First-principles data

Calculations on an O atom (bonded to 1 In and 2 Ga; 2.49 Å from the defect) at an O vacancy holding two H (charge 0; as two H on metals; the missing O was bonded to 1 In, 1 Ga and 1 Zn; nearest metals Ga at 1.8 Å, Zn at 1.9 Å, In at 2.2 Å, Ga at 3.2 Å and Ga at 3.5 Å) in a-InGaZnO (In:Ga:Zn = 3:2:1) with LAK on r2SCAN geometries (remark: such values missed their lab check; a learned potential made the glass) yield an oxygen-17 quadrupolar coupling C_Q of 5.56 MHz.
Calculations on an O atom (bonded to 4 In; 3.74 Å from the defect) at an O vacancy with one H 2.7 Å away (charge -1; as H on metal; the missing O was bonded to 4 In; the metals nearest to the vacant site are In at 1.9 Å, In at 2.3 Å, In at 2.6 Å, In at 2.7 Å and In at 2.8 Å) in amorphous In-Ga-Zn oxide (In:Ga:Zn = 3:1:1) with r2SCAN (remark: such values missed their lab check; a learned potential made the glass; it may ionize in a larger cell; metals trap two of the electrons, and in HSE06 such forms are almost never as stable as charge +1) yield an oxygen-17 quadrupolar coupling C_Q of -2.23 MHz and an asymmetry parameter η of the electric field gradient tensor of 0.67.
Calculations on an O atom (bonded to 3 In and 1 Zn; 2.95 Å from the defect) at interstitial H (charge -1; as a hydroxyl; nearest metals In at 2.5 Å, In at 2.6 Å, In at 2.8 Å, In at 2.9 Å and In at 3.3 Å) in In-Zn-O in the amorphous phase (In:Zn at. ratio 1:2) with r2SCAN (remark: such values missed their lab check; a learned potential made the glass; metals trap two of the electrons, and in HSE06 such forms are almost never as stable as charge +1; includes a lasting rearrangement of the glass) yield an oxygen-17 quadrupolar coupling C_Q of -2.09 MHz and an asymmetry parameter η of the electric field gradient tensor of 0.51.
Calculations on an O atom (bonded to 4 Zn at 1.94 to 2.04 Å) in Ga-Zn-O in the amorphous phase (Ga:Zn at. ratio 1:2) (non-defective cell, melt-quench realization 4) with LAK on r2SCAN geometries (remark: such values missed their lab check; a learned potential made the glass) yield an oxygen-17 quadrupolar coupling C_Q of -1.57 MHz.
Calculations on an O atom (bonded to 1 In and 2 Zn; to 1 In and 3 Zn without the defect; 2.73 Å from the defect) at an O vacancy (charge +2; the missing O was bonded to 1 Ga and 3 Zn; nearest metals Zn at 2.2 Å, Ga at 2.3 Å, Zn at 2.5 Å, Zn at 2.6 Å and Ga at 3.1 Å) in a-InGaZnO (In:Ga:Zn = 1:3:6) with HSE06 on r2SCAN geometries (remark: such values missed their lab check; a learned potential made the glass; includes a lasting rearrangement of the glass) yield an oxygen-17 quadrupolar coupling C_Q of 4.56 MHz.
With HSE06 on r2SCAN geometries, we obtain for an O atom (bonded to 2 In and 2 Ga; 2.76 Å from the defect) at an O vacancy holding one H (charge -1; as H on metal; the missing O was bonded to 3 In and 1 Zn; nearest metals In at 2.1 Å, In at 2.1 Å, In at 2.4 Å, Zn at 2.4 Å and Zn at 3.0 Å) in amorphous InGaZnO4 (remark: such values missed their lab check; a learned potential made the glass; it may ionize in a larger cell; metals trap two of the electrons, and in HSE06 such forms are almost never as stable as charge +1) an oxygen-17 quadrupolar coupling C_Q of 3.28 MHz.
With LAK on r2SCAN geometries, we obtain for an O atom (bonded to 2 In and 1 Ga; 2.51 Å from the defect) at an O vacancy holding two H (charge +2; as one H on metal and a hydroxyl; the missing O was bonded to 1 In and 2 Ga; nearest metals Ga at 1.9 Å, In at 2.2 Å, Ga at 2.5 Å, Ga at 2.8 Å and Ga at 3.6 Å) in In-Ga-O in the amorphous phase (In:Ga at. ratio 1:2) (remark: such values missed their lab check; a learned potential made the glass) an oxygen-17 quadrupolar coupling C_Q of -3.58 MHz.
Calculations on an O atom (bonded to 1 In and 2 Ga; 3.70 Å from the defect) at an O vacancy (charge 0; the missing O was bonded to 3 In and 1 Ga; nearest metals In at 1.7 Å, Ga at 1.8 Å, In at 2.2 Å, In at 2.6 Å and Ga at 3.0 Å) in In-Ga-O in the amorphous phase (In:Ga at. ratio 1:1) with LAK on r2SCAN geometries (remark: such values missed their lab check; a learned potential made the glass) yield an oxygen-17 quadrupolar coupling C_Q of 3.32 MHz.
Calculations on an O atom (bonded to 2 In and 2 Zn at 2.00 to 2.27 Å) in In-Zn-O in the amorphous phase (In:Zn at. ratio 5:1) (non-defective cell, melt-quench realization 3) with LAK on r2SCAN geometries (remark: such values missed their lab check; a learned potential made the glass) yield an oxygen-17 quadrupolar coupling C_Q of 3.20 MHz.
With r2SCAN, we obtain for an O atom (bonded to 1 In, 1 Ga and 1 Zn; 3.22 Å from the defect) at an O vacancy (charge +2; the missing O was bonded to 3 In; nearest metals In at 2.3 Å, In at 2.4 Å, In at 2.5 Å, Zn at 3.2 Å and In at 3.4 Å) in a-InGaZnO (In:Ga:Zn = 2:1:2) (remark: such values missed their lab check; a learned potential made the glass; includes a lasting rearrangement of the glass) an oxygen-17 quadrupolar coupling C_Q of 5.16 MHz and an asymmetry parameter η of the electric field gradient tensor of 0.22.
Calculations on an O atom (bonded to 1 In and 3 Zn; to 1 In and 2 Zn without the defect; 3.95 Å from the defect) at an O vacancy (charge +2; the missing O was bonded to 1 In and 2 Zn; nearest metals Zn at 2.1 Å, Zn at 2.1 Å, In at 2.5 Å, In at 3.4 Å and Zn at 3.5 Å) in In-Zn-O in the amorphous phase (In:Zn at. ratio 1:1) with HSE06 on r2SCAN geometries (remark: such values missed their lab check; a learned potential made the glass) yield an oxygen-17 quadrupolar coupling C_Q of 2.39 MHz.
With LAK on r2SCAN geometries, we obtain for an O atom (bonded to 3 In and 1 Zn at 2.08 to 2.34 Å) in a-InGaZnO (In:Ga:Zn = 4:1:1) (non-defective cell, melt-quench realization 5) (remark: such values missed their lab check; a learned potential made the glass) an oxygen-17 quadrupolar coupling C_Q of -2.57 MHz.
Calculations on an O atom (bonded to 1 In, 1 Ga and 2 Zn; 3.91 Å from the defect) at interstitial H (charge -1; as H on metal; nearest metals Zn at 1.8 Å, In at 2.0 Å, Zn at 2.6 Å, Ga at 2.8 Å and Ga at 2.9 Å) in a-InGaZnO (In:Ga:Zn = 1:3:2) with r2SCAN (remark: such values missed their lab check; a learned potential made the glass; usually not the lowest form at this charge) yield an oxygen-17 quadrupolar coupling C_Q of -3.12 MHz and an asymmetry parameter η of the electric field gradient tensor of 0.86.
Calculations on an O atom (bonded to 3 Ga; 3.80 Å from the defect) at interstitial H (charge -1; as a hydroxyl; nearest metals Ga at 2.4 Å, Ga at 2.5 Å, Ga at 2.7 Å, Ga at 2.9 Å and Ga at 3.2 Å) in amorphous Ga2O3 with LAK on r2SCAN geometries (remark: such values missed their lab check; a learned potential made the glass; metals trap two of the electrons; includes a lasting rearrangement of the glass) yield an oxygen-17 quadrupolar coupling C_Q of 4.82 MHz.
With HSE06 on r2SCAN geometries, we obtain for an O atom (bonded to 2 Ga and 1 Zn; 3.33 Å from the defect) at interstitial H (charge +1; as a hydroxyl; nearest metals Ga at 2.5 Å, Ga at 2.6 Å, Ga at 2.6 Å, Zn at 2.7 Å and In at 2.8 Å) in a-InGaZnO (In:Ga:Zn = 2:3:1) (remark: such values missed their lab check; a learned potential made the glass) an oxygen-17 quadrupolar coupling C_Q of 6.30 MHz.
With HSE06 on r2SCAN geometries, we obtain for an O atom (bonded to 1 Ga and 2 Zn; 3.71 Å from the defect) at interstitial H (charge +1; as a hydroxyl; nearest metals Zn at 2.3 Å, Zn at 2.3 Å, Ga at 2.4 Å, Zn at 2.5 Å and Ga at 3.0 Å) in Ga-Zn-O in the amorphous phase (Ga:Zn at. ratio 1:1) (remark: such values missed their lab check; a learned potential made the glass) an oxygen-17 quadrupolar coupling C_Q of -3.85 MHz.
With r2SCAN, we obtain for an O atom (bonded to 4 Zn; 3.06 Å from the defect) at interstitial H (charge -1; as H on metal; nearest metals Zn at 1.6 Å, In at 1.9 Å, Zn at 2.4 Å, Zn at 3.1 Å and Zn at 3.4 Å) in In-Zn-O in the amorphous phase (In:Zn at. ratio 1:3) (remark: such values missed their lab check; a learned potential made the glass; usually not the lowest form at this charge) an oxygen-17 quadrupolar coupling C_Q of 1.33 MHz and an asymmetry parameter η of the electric field gradient tensor of 0.49.
With r2SCAN, we obtain for an O atom (bonded to 2 Ga and 1 Zn; 3.52 Å from the defect) at interstitial H (charge +1; as a hydroxyl; nearest metals Ga at 2.3 Å, Ga at 2.4 Å, In at 2.8 Å, Ga at 2.9 Å and In at 3.0 Å) in amorphous In-Ga-Zn oxide (In:Ga:Zn = 1:2:1) (remark: such values missed their lab check; a learned potential made the glass; includes a lasting rearrangement of the glass) an oxygen-17 quadrupolar coupling C_Q of 5.70 MHz and an asymmetry parameter η of the electric field gradient tensor of 0.48.
Calculations on an O atom (bonded to 2 In, 1 Ga and 1 Zn at 1.84 to 2.17 Å) in amorphous In-Ga-Zn oxide (In:Ga:Zn = 1:1:4) (defect-free, quenched sample 6) with r2SCAN with semicore states (remark: such values missed their lab check; a learned potential made the glass) yield an oxygen-17 quadrupolar coupling C_Q of -2.24 MHz.
Calculations on an O atom (bonded to 4 Zn; 3.43 Å from the defect) at interstitial H (charge -1; as H on metal; nearest metals Zn at 1.7 Å, Zn at 1.7 Å, Zn at 1.7 Å, Zn at 3.3 Å and Zn at 3.4 Å) in In-Zn-O in the amorphous phase (In:Zn at. ratio 1:5) with r2SCAN (remark: such values missed their lab check; a learned potential made the glass; usually not the lowest form at this charge) yield an oxygen-17 quadrupolar coupling C_Q of -4.51 MHz and an asymmetry parameter η of the electric field gradient tensor of 0.60.
Calculations on an O atom (bonded to 1 In and 3 Zn at 1.92 to 2.10 Å) in In-Zn-O in the amorphous phase (In:Zn at. ratio 2:1) (non-defective cell, melt-quench realization 3) with LAK on r2SCAN geometries (remark: such values missed their lab check; a learned potential made the glass) yield an oxygen-17 quadrupolar coupling C_Q of 2.25 MHz.
With r2SCAN, we obtain for an O atom (bonded to 3 In; to 4 In without the defect; 2.66 Å from the defect) at an O vacancy holding one H (charge -1; as H on metal; the missing O was bonded to 3 In and 1 Ga; nearest metals In at 1.9 Å, In at 2.0 Å, Ga at 2.1 Å, In at 2.7 Å and Ga at 3.7 Å) in In-Ga-O in the amorphous phase (In:Ga at. ratio 3:1) (remark: such values missed their lab check; a learned potential made the glass; it may ionize in a larger cell; metals trap two of the electrons, and in HSE06 such forms are almost never as stable as charge +1) an oxygen-17 quadrupolar coupling C_Q of 6.74 MHz and an asymmetry parameter η of the electric field gradient tensor of 0.30.
With LAK on r2SCAN geometries, we obtain for an O atom (bonded to 2 In and 1 Ga; 1.77 Å from the defect) at interstitial H (charge -1; as a hydroxyl; nearest metals Ga at 2.3 Å, Ga at 2.4 Å, In at 2.6 Å, In at 2.8 Å and Ga at 3.0 Å) in amorphous In-Ga oxide (In:Ga = 2:1) (remark: such values missed their lab check; a learned potential made the glass; it may ionize in a larger cell; metals trap two of the electrons, and in HSE06 such forms are almost never as stable as charge +1; includes a lasting rearrangement of the glass; the sign means little, as η is near 1) an oxygen-17 quadrupolar coupling C_Q of -4.67 MHz.
With r2SCAN with semicore states, we obtain for an O atom (bonded to 1 In, 1 Ga and 1 Zn at 1.83 to 2.00 Å) in a-InGaZnO (In:Ga:Zn = 1:4:1) (non-defective cell, melt-quench realization 7) (remark: such values missed their lab check; a learned potential made the glass) an oxygen-17 quadrupolar coupling C_Q of 5.74 MHz.
Calculations on an O atom (bonded to 2 Ga and 2 Zn; 2.51 Å from the defect) at an O vacancy holding one H (charge -1; as H on metal; the missing O was bonded to 1 In, 1 Ga and 1 Zn; nearest metals Zn at 1.7 Å, Ga at 1.7 Å, In at 2.3 Å, In at 2.8 Å and Zn at 3.2 Å) in a-InGaZnO (In:Ga:Zn = 2:1:3) with r2SCAN (remark: such values missed their lab check; a learned potential made the glass; it may ionize in a larger cell; metals trap two of the electrons, and in HSE06 such forms are almost never as stable as charge +1) yield an oxygen-17 quadrupolar coupling C_Q of 1.36 MHz and an asymmetry parameter η of the electric field gradient tensor of 0.80.
Calculations on an O atom (bonded to 2 Ga at 1.80 to 1.97 Å) in Ga-Zn-O in the amorphous phase (Ga:Zn at. ratio 5:1) (non-defective cell, melt-quench realization 6) with LAK on r2SCAN geometries (remark: such values missed their lab check; a learned potential made the glass) yield an oxygen-17 quadrupolar coupling C_Q of 6.05 MHz.
With r2SCAN, we obtain for an O atom (bonded to 2 Ga and 2 Zn; to 2 Ga and 1 Zn without the defect; 3.05 Å from the defect) at interstitial H (charge -1; as a hydroxyl; nearest metals Ga at 2.5 Å, Ga at 2.5 Å, Ga at 2.6 Å, Ga at 3.0 Å and Ga at 3.1 Å) in amorphous Ga-Zn oxide (Ga:Zn = 2:1) (remark: such values missed their lab check; a learned potential made the glass; metals trap two of the electrons; includes a lasting rearrangement of the glass) an oxygen-17 quadrupolar coupling C_Q of 3.28 MHz and an asymmetry parameter η of the electric field gradient tensor of 0.81.
Calculations on an O atom (bonded to 2 In and 3 Zn; 2.79 Å from the defect) at an O vacancy with one H 2.4 Å away (charge -1; as H on metal; the missing O was bonded to 1 In and 2 Zn; the metals nearest to the vacant site are Zn at 1.5 Å, Zn at 1.6 Å, In at 2.4 Å, Zn at 2.8 Å and Zn at 2.9 Å) in amorphous In-Ga-Zn oxide (In:Ga:Zn = 5:1:6) with r2SCAN (remark: such values missed their lab check; a learned potential made the glass; it may ionize in a larger cell; metals trap two of the electrons, and in HSE06 such forms are almost never as stable as charge +1) yield an oxygen-17 quadrupolar coupling C_Q of 3.83 MHz and an asymmetry parameter η of the electric field gradient tensor of 0.21.
With r2SCAN with semicore states, we obtain for an O atom (bonded to 1 In and 2 Ga at 1.85 to 2.22 Å) in amorphous In-Ga oxide (In:Ga = 1:5) (defect-free, quenched sample 8) (remark: such values missed their lab check; a learned potential made the glass) an oxygen-17 quadrupolar coupling C_Q of -5.40 MHz.
With r2SCAN, we obtain for an O atom (bonded to 4 Zn; 3.14 Å from the defect) at an O vacancy (charge 0; the missing O was bonded to 1 Ga and 2 Zn; nearest metals Ga at 1.5 Å, Zn at 1.5 Å, Zn at 1.8 Å, Ga at 3.1 Å and Zn at 3.2 Å) in amorphous Ga-Zn oxide (Ga:Zn = 1:5) (remark: such values missed their lab check; a learned potential made the glass) an oxygen-17 quadrupolar coupling C_Q of -0.54 MHz and an asymmetry parameter η of the electric field gradient tensor of 0.45.
Calculations on an O atom (bonded to 3 In; to 4 In without the defect; 3.04 Å from the defect) at interstitial H (charge -1; as a hydroxyl; nearest metals In at 2.6 Å, In at 2.7 Å, In at 2.7 Å, In at 2.7 Å and In at 2.9 Å) in amorphous In2O3 with r2SCAN (remark: such values missed their lab check; a learned potential made the glass; it may ionize in a larger cell; metals trap two of the electrons, and in HSE06 such forms are almost never as stable as charge +1) yield an oxygen-17 quadrupolar coupling C_Q of 4.93 MHz and an asymmetry parameter η of the electric field gradient tensor of 0.46.